First-principles data

delafossite PrCuO2 / r2SCAN+rVV10 / rigidity modulus: 26 GPa / Young's modulus: 73 GPa